DFT results

Within DFT-PBEsol, the band of the symmetric C-H stretch of CH2 bonded to C and N (one mode per cell) at the reacting site after the step O-H* + (O)2Hf(NEtMe)2* → (O)3Hf(NEtMe)* + HNEtMe (earlier: Hf(NEtMe)4 binds at O-H and loses NEtMe as HNEtMe, then the grafted group loses NEtMe as HNEtMe to another O-H) on amorphous SiO2 with 4.1 OH per nm² (1.5 nm² cell) (remark: such values missed their lab check in r2SCAN+rVV10; one small patch, and a learned potential made the glass; the product may have lower forms) is found to have a harmonic frequency of 2891 1/cm.